Computed values

Crystal & Case & Theory & Remark & Result \\
\hline
oxidative attack of aqueous H₂O₂, accompanied by the F⁻ ion, on the Si–Ge bond of the SiGe model cluster Si(OH)₃-GeH₃ & 3 extra explicit H2O, preassociated etchant at 1 mol/L, multistep oxidation & PBE0-D3(BJ)/SMD//B3LYP-D4 & this method missed its lab check & ΔG_RC relative to isolated reactants (T = 25 °C) -3.3 kJ mol⁻¹; ΔG_TS1 relative to the sum of the isolated reactants (Si–F bond making, T = 25 °C) 32.5 kJ mol⁻¹; free-energy difference at 25 °C (first intermediate, an adduct, minus separated reactants) 20.9 kJ mol⁻¹; Gibbs free energy of TS2 (Si–Ge bond cleavage) relative to the separated reactants at 25 °C 32.1 kJ mol⁻¹; Gibbs free energy change at 25 °C from the separated reactants to the second intermediate, with the bond broken and a new group bonded to the central atom -3.1 kJ mol⁻¹; Gibbs energy of the third transition state relative to the separated reactants (Ge-O forms, O-O breaks and H transfer, 25 °C) 44.4 kJ/mol \\
the aqueous cleavage of the Si-C bond of SiF3-CH2Si(OH)3 (a cluster model of SiC or SiCO) by F⁻ & 3 further explicit waters, etchant at 1 mol/L, associative path & PBE0-D3(BJ)/SMD//B3LYP-D4 & this method missed its lab check & ΔG_RC relative to isolated reactants (T = 25 °C) 10.5 kJ mol⁻¹; free energy of TS1 (Si–O formation with H transfer) relative to the isolated reactants at 25 °C 35.5 kJ mol⁻¹; free-energy difference at 25 °C (first intermediate, an adduct, minus separated reactants) 6.6 kJ mol⁻¹; Gibbs free energy change from the free reactants to the second transition state (formation of the Si–F bond and 3 hydrogen transfers) at 25 °C 63.8 kJ mol⁻¹; second-intermediate free energy referenced to the free reactants (adduct, 25 °C) 18.5 kJ mol⁻¹; relative Gibbs free energy G_rel of TS3 versus separated reactants, Si-C bond breaking and H transfer, 25 °C 100.3 kJ mol⁻¹ \\
aqueous H₃O⁺-assisted hydrolysis of the B-N bond of the B(NH₂)₂-NHB(NH₂)₂ cluster, a model of boron nitride & associative pathway, 3 additional explicit waters, etchant concentration 1 mol/L & r²SCAN-D4/SMD//B3LYP-D4 & this method missed its lab check & ΔG_RC relative to isolated reactants (T = 25 °C) -12.8 kJ mol⁻¹; ΔG_TS1 relative to the sum of the isolated reactants (B–O bond making, T = 25 °C) 18.1 kJ mol⁻¹; free-energy difference at 25 °C (first intermediate, an adduct, minus separated reactants) 3.6 kJ mol⁻¹; free energy of the hydrogen-transfer transition state TS2 with respect to the isolated reactants at 25 °C 0.1 kJ mol⁻¹; second-intermediate free energy referenced to the free reactants (adduct, 25 °C) -32.4 kJ mol⁻¹; TS3 free energy referenced to the free reactants (H transfer, 25 °C) -35.8 kJ mol⁻¹ \\
Si(C₆H₅)(OH)₂-OSiH₃ + HF Si-O bond-cleavage step in water, on a cluster model of a low-κ film or silane monolayer & associative pathway, 3 additional explicit waters, etchant concentration 1 mol/L & r²SCAN-D4/SMD//B3LYP-D4 & this method missed its lab check & ΔG_RC relative to isolated reactants (T = 25 °C) 5.1 kJ mol⁻¹; ΔG_TS1 relative to the sum of the isolated reactants (Si–F bond making, T = 25 °C) 47.3 kJ mol⁻¹; free-energy difference at 25 °C (first intermediate, an adduct, minus separated reactants) 39.0 kJ mol⁻¹; second-intermediate free energy referenced to the free reactants (adduct, 25 °C) 36.6 kJ mol⁻¹; ΔG(TS3, Si–O cleavage) vs. separated reactants at 25 °C 41.7 kJ mol⁻¹; ΔG of the product complex vs. separated reactants (25 °C) 4.6 kJ mol⁻¹ \\
reaction of the HF₂⁻ anion with SiF₃–NHCH₃ (model compound for SiCN) that cleaves the Si–N linkage in water & associative pathway, 3 additional explicit waters, etchant concentration 1 mol/L & ωB97M-V/SMD//B3LYP-D4 & this method missed its lab check & ΔG_RC relative to isolated reactants (T = 25 °C) 27.0 kJ mol⁻¹; free-energy difference at 25 °C (first intermediate, an adduct, minus separated reactants) -20.2 kJ mol⁻¹; TS2 free energy vs. free reactants (2 H transfers, 25 °C) -5.9 kJ mol⁻¹; second-intermediate free energy referenced to the free reactants (adduct, 25 °C) -57.4 kJ mol⁻¹; free energy of the Si–F bond-forming transition state TS3 relative to the isolated reactants at 25 °C -39.6 kJ mol⁻¹; relative Gibbs energy of intermediate 3 (adduct, 25 °C, separated reactants = 0) -116.8 kJ mol⁻¹ \\
the aqueous oxidation of the Ge-Si bond of GeH3-SiH3 (a cluster model of SiGe) by peracetic acid with HF & 3 further explicit waters, etchant at 1 mol/L, its parts already together, one-step oxidation & r²SCAN-D4/SMD//B3LYP-D4 & this method missed its lab check & ΔG_RC relative to isolated reactants (T = 25 °C) 28.1 kJ mol⁻¹; G_TS − G_reactants (separated reactants) for forming Ge-O and Si-O, breaking Ge-Si and O-O and transferring H, at 25 °C 74.6 kJ mol⁻¹; ΔG of the product complex vs. separated reactants (25 °C) -398.4 kJ mol⁻¹ \\
scission of the B–O bond in the borosilicate glass model cluster B(OH)₂-OSi(OH)₃ by aqueous OH⁻ & no explicit water beyond the model, etchant concentration 1 mol·L⁻¹, associative mechanism & DLPNO-CCSD(T)/CBS//B3LYP-D4 plus ωB97M-V/SMD solvation & this method missed its lab check; with so few waters the separated reactants lie too high, so the etchant seems too reactive & ΔG_RC relative to isolated reactants (T = 25 °C) -70.7 kJ mol⁻¹; free energy of TS1 (B–O formation with H transfer) relative to the isolated reactants at 25 °C -24.1 kJ mol⁻¹; ΔG of the adduct intermediate with respect to the separate reactants at 25 °C -73.6 kJ mol⁻¹; Gibbs free energy of TS2 (B–O bond cleavage) relative to the separated reactants at 25 °C -18.2 kJ mol⁻¹; ΔG of the product complex vs. separated reactants (25 °C) -67.0 kJ mol⁻¹ \\
the aqueous cleavage of the Si-N bond of Si(OH)3-NHSiH3 (a cluster model of silicon nitride) by HF2⁻ & 1 further explicit water, etchant at 1 mol/L, associative path & ωB97M-V/C-PCM//B3LYP-D4 & this method missed its lab check; with so few waters the separated reactants lie too high, so the etchant seems too reactive & ΔG_RC relative to isolated reactants (T = 25 °C) 5.2 kJ mol⁻¹; ΔG_TS1 relative to the sum of the isolated reactants (Si–F bond making, T = 25 °C) 37.8 kJ mol⁻¹; free-energy difference at 25 °C (first intermediate, an adduct, minus separated reactants) 21.3 kJ mol⁻¹; TS2 free energy vs. free reactants (2 H transfers, 25 °C) 68.4 kJ mol⁻¹; second-intermediate free energy referenced to the free reactants (adduct, 25 °C) 12.4 kJ mol⁻¹; ΔG(TS3, Si–N cleavage) vs. separated reactants at 25 °C 12.5 kJ mol⁻¹ \\
the aqueous cleavage of the Si-N bond of Si(NH2)2(OH)-NHSiH3 (a cluster model of silicon nitride) by H3PO4 & 1 further explicit water, etchant at 1 mol/L, associative path & ωB97M-V/C-PCM//B3LYP-D4 & this method missed its lab check & ΔG_RC relative to isolated reactants (T = 25 °C) -15.5 kJ mol⁻¹; free-energy difference at 25 °C (first intermediate, an adduct, minus separated reactants) -44.3 kJ mol⁻¹; TS2 free energy vs. free reactants (2 H transfers, 25 °C) -17.5 kJ mol⁻¹; second-intermediate free energy referenced to the free reactants (adduct, 25 °C) -40.8 kJ mol⁻¹; TS3 free energy referenced to the free reactants (H transfer, 25 °C) -13.5 kJ mol⁻¹; relative Gibbs energy of intermediate 3 (adduct, 25 °C, separated reactants = 0) -30.1 kJ mol⁻¹ \\
the aqueous cleavage of the W-O bond of WO2(OH)-OWO2OH (a cluster model of WO3) by OH⁻ & 1 further explicit water, etchant at 1 mol/L, hydrolysis & ωB97M-V/SMD//B3LYP-D4 & this method missed its lab check; includes the metal's uptake of water; the metal may hold too few waters; with so few waters the separated reactants lie too high, so the etchant seems too reactive; forms with a further bridge, which can be much lower, were left out & ΔG_RC relative to isolated reactants (T = 25 °C) -130.7 kJ mol⁻¹ \\
HF attack on a Sn(OH)₃-OSn(OH)₃ cluster representing SnO₂ with Sn–O bond rupture in aqueous medium & 6 additional explicit water molecules, 1 M etchant, pathway in which the metal first binds the incoming group & ωB97M-V/SMD//B3LYP-D4 & this method missed its lab check; includes the metal's uptake of water; the metal may hold too few waters; forms with a further bridge, which can be much lower, were left out & ΔG_RC relative to isolated reactants (T = 25 °C) -117.9 kJ mol⁻¹; ΔG(separated reactants → TS1) for Sn-F formation with 2 H transfers at 25 °C -76.5 kJ mol⁻¹; Gibbs free energy of the first intermediate (bond intact, new non-water ligand on the metal) relative to the separated reactants at 25 °C -145.7 kJ mol⁻¹; ΔG of the second intermediate vs. separated reactants (bond intact, new ligand other than H2O on the metal, 25 °C) -92.6 kJ mol⁻¹; ΔG of the product complex vs. separated reactants (25 °C) -120.8 kJ mol⁻¹ \\
the aqueous cleavage of the Si-O bond of Si(CF3)(OH)2-OSiH3 (a cluster model of a low-k film or a silane's monolayer) by acid hydrolysis with H3O⁺ & 3 further explicit waters, etchant at 1 mol/L, associative path & ωB97M-V/C-PCM//B3LYP-D4 & this method missed its lab check; probably too high, as the hydronium must stay beside the bond & ΔG_RC relative to isolated reactants (T = 25 °C) 44.9 kJ mol⁻¹; ΔG_TS1 relative to the sum of the isolated reactants (Si–O bond making, T = 25 °C) 67.6 kJ mol⁻¹; free-energy difference at 25 °C (first intermediate, an adduct, minus separated reactants) 67.4 kJ mol⁻¹; free energy of the hydrogen-transfer transition state TS2 with respect to the isolated reactants at 25 °C 89.6 kJ mol⁻¹; second-intermediate free energy referenced to the free reactants (adduct, 25 °C) 73.3 kJ mol⁻¹; G(TS3, Si-O breaking + H transfer) − G(separated reactants) at 25 °C 84.0 kJ mol⁻¹ \\
the aqueous cleavage of the Si-O bond of SiF3-OTi(OH)3 (a cluster model of a silicate of Ti) by water & 3 further explicit waters, in pure water, associative path & ωB97M-V/C-PCM//B3LYP-D4 & this method missed its lab check; includes the metal's uptake of water; the metal may hold too few waters; forms with a further bridge, which can be much lower, were left out & ΔG_RC relative to isolated reactants (T = 25 °C) -9.8 kJ mol⁻¹; free energy of TS1 (Si–O formation with H transfer) relative to the isolated reactants at 25 °C 33.2 kJ mol⁻¹; free-energy difference at 25 °C (first intermediate, an adduct, minus separated reactants) -9.3 kJ mol⁻¹; free energy of the hydrogen-transfer transition state TS2 with respect to the isolated reactants at 25 °C 41.9 kJ mol⁻¹; second-intermediate free energy referenced to the free reactants (adduct, 25 °C) 21.7 kJ mol⁻¹; ΔG of the product complex vs. separated reactants (25 °C) 0.4 kJ mol⁻¹ \\
aqueous F⁻ etching of the Si-N bond in the SiF₂-NH segment of the cyclic silicon nitride model cluster SiF₂NH(SiH₂NH)₃ & associative pathway, 3 additional explicit waters, etchant concentration 1 mol/L & PBE0-D3(BJ)/SMD//B3LYP-D4 & this method missed its lab check & ΔG_RC relative to isolated reactants (T = 25 °C) 22.8 kJ mol⁻¹; free energy of TS1 (Si–O formation with H transfer) relative to the isolated reactants at 25 °C 56.5 kJ mol⁻¹; free-energy difference at 25 °C (first intermediate, an adduct, minus separated reactants) 32.8 kJ mol⁻¹; free energy of the hydrogen-transfer transition state TS2 with respect to the isolated reactants at 25 °C 48.2 kJ mol⁻¹; second-intermediate free energy referenced to the free reactants (adduct, 25 °C) 18.3 kJ mol⁻¹; relative Gibbs energy of intermediate 3 (adduct, 25 °C, separated reactants = 0) 18.1 kJ mol⁻¹ \\
HF attack on an InF₂(H₂O)-OIn(OH)₂(H₂O) cluster representing In₂O₃ with In–O bond rupture in aqueous medium & 3 additional explicit water molecules, 1 M etchant, pathway in which the metal first binds the incoming group & ωB97M-V/C-PCM//B3LYP-D4 & this method missed its lab check; includes the metal's uptake of water; the metal may hold too few waters; forms with a further bridge, which can be much lower, were left out & ΔG_RC relative to isolated reactants (T = 25 °C) -105.6 kJ mol⁻¹; ΔG_TS1 relative to the sum of the isolated reactants (In–F bond making, T = 25 °C) -77.0 kJ mol⁻¹; ΔG of the product complex vs. separated reactants (25 °C) -97.6 kJ mol⁻¹ \\
the aqueous cleavage of the Si-N bond of SiF3-N(SiH3)2 (a cluster model of silicon nitride) by OH⁻ & 2 further explicit waters, etchant at 1 mol/L, associative path & PBE0-D3(BJ)/SMD//B3LYP-D4 & this method missed its lab check & ΔG_RC relative to isolated reactants (T = 25 °C) 36.9 kJ mol⁻¹; ΔG of the adduct intermediate with respect to the separate reactants at 25 °C -81.5 kJ mol⁻¹; ΔG(TS2, Si–N cleavage + 2 H transfers) vs. separated reactants at 25 °C -10.6 kJ mol⁻¹; ΔG of the product complex vs. separated reactants (25 °C) -98.6 kJ mol⁻¹ \\